DFT-PBEsol gives Zr3GeN2 (space group P63/mmc) a DOS within ~0.4 eV of EF of 0.340 states/eV per atom.
DFT (r2SCAN) predicts that a neutral Ag-on-Ni antisite defect in cubic ZrNi4Ag (space group F-43m) (24 atoms/cell) has a DOS within ~0.4 eV of EF of 0.640 states/eV per atom.
DFT-PBEsol gives Pt on the Ni site (next to 4 Ir and 8 Ni) in tetragonal IrNi6Cu (space group P4/mmm) (on 1 of 24 sublattice sites) a DOS within ~0.4 eV of EF of 1.472 states/eV per atom, a spin polarization ratio near the Fermi energy of -23.81 % and a maximum site-projected spin moment of 0.535 μB.
MVS predicts that a neutral La-on-Ga antisite defect (site 1 of 3) in tetragonal La2Cu3Ga4Al (space group P-4m2) (30 atoms/cell) has a DOS within ~0.4 eV of EF of 0.411 states/eV per atom.
DFT-PBEsol predicts that Cu substituting for Ag (site 1 of 3) in Ba2Ag4Ga3Al (space group C222) (1 in 12) has a DOS within ~0.4 eV of EF of 0.575 states/eV per atom.
HSEsol predicts that L12 CrPt3 (space group Pm-3m) has a DOS within ~0.4 eV of EF of 0.908 states/eV per atom, a spin polarization ratio near the Fermi energy of 42.31 % and a maximum site-projected spin moment of 3.367 μB. Measurements on it find an ordered moment of 2.22 μB (for Cr, 300 K, ordered alloy).
DFT (r2SCAN) predicts that Zn substituting for Sn in Y5Sn3 (space group P63/mcm) (1 in 12) has a DOS within ~0.4 eV of EF of 0.622 states/eV per atom.
DFT (r2SCAN) predicts that trigonal Ir2Cu3Al3 (space group P3m1) has a DOS within ~0.4 eV of EF of 0.348 states/eV per atom.
DFT-PBEsol predicts that As on the C site (site 6 of 6) in triclinic GeSi3C3Sn (space group P1) (on 1 of 12 sublattice sites) has a DOS within ~0.4 eV of EF of 0.188 states/eV per atom.
DFT-PBEsol predicts that Au substituting for Co (next to 4 Co and 4 Ir) in IrCo2Ga (space group F-43m) (1 in 16) has a DOS within ~0.4 eV of EF of 1.083 states/eV per atom, a spin polarization ratio near the Fermi energy of -63.20 %, a cell spin magnetic moment of 24.81 μB and a maximum site-projected spin moment of 1.776 μB.
BEEF-vdW predicts that Zn substituting for Al (12-fold site) in NpAl4 (space group C2/c) (1 in 24) (remark: not the ground state) has a DOS within ~0.4 eV of EF of 1.146 states/eV per atom, a spin polarization ratio near the Fermi energy of 62.08 %, a cell spin magnetic moment of 24.76 μB and a maximum site-projected spin moment of 3.746 μB.
hybrid DFT (HSE06) predicts that O on the N site in orthorhombic InGa3N2As2 (space group Cmm2) (on 1 of 8 sublattice sites) has a DOS within ~0.4 eV of EF of 0.075 states/eV per atom.
hybrid DFT (HSE06) gives Sc4Pt3Ga (space group R-3m) a DOS within ~0.4 eV of EF of 0.431 states/eV per atom.
TM predicts that a neutral Hf vacancy in MgHfFe4 (space group F-43m) (24-atom cell) has a DOS within ~0.4 eV of EF of 0.950 states/eV per atom, a spin polarization ratio near the Fermi energy of -12.69 %, a cell spin magnetic moment of 27.49 μB and a maximum site-projected spin moment of 1.866 μB.
hybrid DFT (HSE06) predicts that a neutral Ga-on-Y antisite defect in orthorhombic Y2Ga3Al3 (space group Pmmm) (32 atoms/cell) has a DOS within ~0.4 eV of EF of 0.314 states/eV per atom.
hybrid DFT (HSE06) gives an isolated sheet of PdV2Te6 a DOS within ~0.4 eV of EF of 0.256 states/eV per atom.
AM05 gives hexagonal Ba5Al6 (space group P-6m2) a DOS within ~0.4 eV of EF of 0.692 states/eV per atom.
hybrid DFT (HSE06) gives a neutral Nb vacancy (site 2 of 3) in Ta5Nb3C2N2 (space group P3m1) (48-atom cell) a DOS within ~0.4 eV of EF of 0.325 states/eV per atom.
optB88-vdW predicts that N on the C site (site 1 of 3) in trigonal Ta4Nb2C3 (space group P3m1) (on 1 of 12 sublattice sites) has a DOS within ~0.4 eV of EF of 0.349 states/eV per atom.
hybrid DFT (HSE06) predicts that alpha-tantalum metal has a DOS within ~0.4 eV of EF of 1.082 states/eV per atom.
DFT-PBEsol gives Zn on the Au site in tetragonal LaAu2Ge2 (space group I4/mmm) (on 1 of 10 sublattice sites) a DOS within ~0.4 eV of EF of 0.278 states/eV per atom.
DFT-PBEsol predicts that Al substituting for Ge in SrLaAuGe (space group F-43m) (1 in 8) has a DOS within ~0.4 eV of EF of 0.374 states/eV per atom.
DFT-PBEsol gives Eu2CuAu3Ge4 (space group C222) a DOS within ~0.4 eV of EF of 1.568 states/eV per atom, a spin polarization ratio near the Fermi energy of 80.49 %, a maximum site-projected spin moment of 6.495 μB and an E_mix (ref. EuCu2Ge2 and EuAu2Ge2, both I4/mmm) of 2.064 meV per atom.
optB86b-vdW gives Si on the Co site in L12 TaCo3 (on 1 of 24 sublattice sites) a DOS within ~0.4 eV of EF of 0.924 states/eV per atom.
hybrid DFT (HSE06) predicts that a neutral Hf-on-Al antisite defect (next to 8 Al and 4 Hf) in monoclinic HfCr2Al5 (space group C2/m) (32 atoms/cell) has a DOS within ~0.4 eV of EF of 0.412 states/eV per atom.
r2SCAN+D3(BJ) gives a neutral As-on-Te antisite defect (2-fold site) in monoclinic As2Te5 (space group C2/m) (35 atoms/cell) a DOS within ~0.4 eV of EF of 0.231 states/eV per atom.
LAK gives PtNiSi2 (space group P21/m) a DOS within ~0.4 eV of EF of 0.295 states/eV per atom.
r2SCAN+rVV10 predicts that W substituting for Ti (next to 8 Ga and 4 Ti) in Ti3Ga5 (space group Pmmm) (1 in 12) has a DOS within ~0.4 eV of EF of 0.421 states/eV per atom.
HISS predicts that the neutral In vacancy (site 1 of 2) in tetragonal In5Ga3Te8 (space group I4/mmm) (32 atoms/cell) has a DOS within ~0.4 eV of EF of 0.322 states/eV per atom.
vdW-DF3-opt2 gives trigonal Ba3Cu4P4 (space group P-3m1) a DOS within ~0.4 eV of EF of 0.442 states/eV per atom.
DFT (r2SCAN) gives the neutral O vacancy (next to 1 Nb and 1 Ti) in trigonal K3TiNb2O9 (space group P-3m1) (30 atoms/cell) a DOS within ~0.4 eV of EF of 0.000 states/eV per atom.
DFT-PBEsol predicts that Pt on the Ir site (14-fold site) in tetragonal Sc2Ir5P2 (space group P4/mmm) (on 1 of 20 sublattice sites) has a DOS within ~0.4 eV of EF of 0.352 states/eV per atom.